## (100)-oriented Hf1 Pt2 Sc1 Sr1 surface (I-4m2), 9.1 Å film
GGA-PBEsol results
surface energy γ: 1.40 J m⁻²

## (11-20)-oriented Mg2 Pb2 S5 Sn1 surface (R3m), 3.9 Å film
HSE results
surface energy γ: 0.13 J m⁻²

## (11-20)-oriented Bi1 Mg2 N1 surface (R-3m), 9.9 Å film
HSE results
remark: doubtful: it includes the strain energy of another functional's geometry
surface energy γ: 1.13 J m⁻²

## (010)-oriented As2 Cr1 surface (Cmc21), 22.7 Å film
BLYP+U results
remark: doubtful: it includes the strain energy of another functional's geometry
surface energy γ: 0.20 J m⁻²

## (100)-oriented orthorhombic SrCuO2 surface, 8.9 Å film
BEEF-vdW results
remark: doubtful: it includes the strain energy of another functional's geometry
surface energy γ: 1.02 J m⁻²

## (001)-oriented Cr1 La2 O6 surface (C2/c), 12.0 Å film
HSE results
surface energy γ: 0.62 J m⁻²

## Rb4KH5 (R-3m), (11-20) surface, 4.1 Å film
SevenNet-0 (machine-learned potential) results
surface energy γ: 0.26 J m⁻²

## Ca2ZnO3 (Immm), (010) surface, 14.0 Å film
vdW-DF3-opt2 results
remark: doubtful: it includes the strain energy of another functional's geometry
surface energy γ: 0.78 J m⁻²

## Pt4Sn (I4/m), (110) surface, 8.9 Å film
HSE results
remark: doubtful: it includes the strain energy of another functional's geometry
surface energy γ: 1.77 J m⁻²

## NiAu5Cu6 (Cmmm), (010) surface, 11.7 Å film
EAM (force field) results
surface energy γ: 1.36 J m⁻²

## Hg3S2Se (P3m1), (11-20) surface, 4.2 Å film
WC results
remark: doubtful: it includes the strain energy of another functional's geometry
surface energy γ: 0.28 J m⁻²

## (10-10)-oriented Al5 Pd1 Y3 surface (P-62m), 6.0 Å film
HSE results
remark: doubtful: it includes the strain energy of another functional's geometry
surface energy γ: 1.57 J m⁻²

## (11-20)-oriented Ba1 Ge1 Pd2 surface (P63/mmc), 10.9 Å film
GGA-PBEsol results
surface energy γ: 0.94 J m⁻²

## YCuSi3 (P2/m), (110) surface, 8.4 Å film
GGA-PBEsol results
surface energy γ: 1.14 J m⁻²

## (001)-oriented Ge1 Ti1 surface (Cmcm), 5.5 Å film
r2SCAN+SOC results
remark: doubtful: it includes the strain energy of another functional's geometry
surface energy γ: 1.52 J m⁻²

## TiNi4Al5 (P4/mmm), (110) surface, 4.0 Å film
MEAM (force field) results
surface energy γ: 1.58 J m⁻²

## (110)-oriented Co1 Pt4 surface (I4/m), 12.9 Å film
MEAM (force field) results
surface energy γ: 2.62 J m⁻²

## (11-20)-oriented Hf2 Te3 surface (R-3), 10.3 Å film
GGA-PBEsol results
surface energy γ: 0.66 J m⁻²

## (110)-oriented Hf4 N1 O1 surface (P21/c), 9.3 Å film
LDA results
remark: doubtful: it includes the strain energy of another functional's geometry
surface energy γ: 2.56 J m⁻²

## (001)-oriented Al2 Ga1 In1 O6 surface (C2/c), 7.8 Å film
SevenNet-l3i5+D3(BJ) (machine-learned potential) results
surface energy γ: 1.45 J m⁻²

## (11-20)-oriented Cl6 La1 Na3 surface (R-3), 14.0 Å film
GGA-PBEsol results
surface energy γ: 0.28 J m⁻²

## (100)-oriented Ag2 Ge1 Mg1 S4 surface (I-4), 14.1 Å film
r2SCAN+rVV10 results
surface energy γ: 0.77 J m⁻²

## (110)-oriented In1 Ni1 Sb1 surface (F-43m), 4.4 Å film
GGA-PBEsol results
surface energy γ: 0.82 J m⁻²

## MnPtCuAl (F-43m), (110) surface, 4.2 Å film
SevenNet-0 (machine-learned potential) results
surface energy γ: 1.31 J m⁻²